First-principles data

fcc silver Σ9 (221)[1-10] symmetric tilt grain boundary, tension normal to the boundary at 0 K, lateral lattice fixed, 80-site bicrystal, minimum width 5.8 Å, boundary spacing 14 Å, 450 eV cutoff / r2SCAN (remark: a rearranged structure's, as it gave way in part first, so it may depend much on the loading steps) / mean lateral stress σ_lat at the normal-stress peak, tension positive: 8.9 GPa / τ on the boundary plane at the highest normal stress: 0.0 GPa
a perfect crystal of fcc Cu, pulled normal to (553) at 0 K with the lateral lattice held and no shear, in its smallest cell, which allows no slip / r2SCAN / mean lateral stress σ_lat at the normal-stress peak, tension positive: 11.3 GPa